Q: What does dielectric-dependent range-separated hybrid r²SCAN give for CO on Se's site in free-standing monolayer 1T-PtSe2?
A: The stable defect charge q (EF = midgap) is 0.00 e, the highest accessible stable charge state q is 1 e and the lowest thermodynamically stable charge state is -1 e.

Q: What does HSE06 give for Re substituting for Mo next to O substituting for Te in free-standing single-layer 2H-MoTe2?
A: The stable defect charge q (EF = midgap) is 0.00 e, the highest accessible stable charge state q is 1 e and the lowest thermodynamically stable charge state is -1 e.

Q: What does HSE06 give for substrate-free 1L 2H-MoS2 containing an intralayer W interstitial?
A: The stable defect charge q (EF = midgap) is 0.00 e, the highest accessible stable charge state q is 1 e and the lowest thermodynamically stable charge state is 0.00 e.

Q: What does rev-vdW-DF2 give for Mo on W's site in free-standing monolayer WS2 (2H) under 2% biaxial compression?
A: The stable defect charge q (EF = midgap) is 0.00 e.